crystal & symmetry & system & theory & remark & result \\
\hline
HfZrO4 & Pc & Sr on Hf's site next to a vacancy of O, an ordered alloy, in its lowest form at each charge & HSE06 hybrid DFT & the supercell may bias an open shell's anisotropy; not checked against measurements & thermodynamic transition level ε(-1/-2) relative to the valence band maximum at a hydrostatic volumetric strain of -1.5% 4.834 eV; thermodynamic transition level ε(-1/-2) relative to the valence band maximum at a hydrostatic volumetric strain of +1.5% 4.774 eV; Fermi level above EV at which the stable charge state changes between -1 and -2, with -2% biaxial strain in the (001) plane 4.870 eV; Fermi level above EV at which the stable charge state changes between -1 and -2, with +2% biaxial strain in the (001) plane 4.748 eV; thermodynamic transition level ε(-1/-2) relative to the valence band maximum, uniaxial stress along [100] giving -1% strain 4.784 eV; thermodynamic transition level ε(-1/-2) relative to the valence band maximum, uniaxial stress along [100] giving +1% strain 4.820 eV \\
4H-carborundum & - & V_C-S_C pair, most stable configuration of each charge state & HSE06 hybrid DFT & its two charges lie on unlike sites or axes; not checked against measurements & thermodynamic transition level ε(+1/0) relative to the valence band maximum at a hydrostatic volumetric strain of -1.5% 1.707 eV; thermodynamic transition level ε(+1/0) relative to the valence band maximum at a hydrostatic volumetric strain of +1.5% 1.678 eV; Fermi level above EV at which the stable charge state changes between +1 and 0, with -2% biaxial strain in the (001) plane 1.825 eV; defect level E(+1/0) − Ev in the most stable orientation, uniaxially stressed along [100] to -1% strain 1.609 eV; defect level E(+1/0) − Ev in the most stable orientation, uniaxially stressed along [100] to +1% strain 1.616 eV \\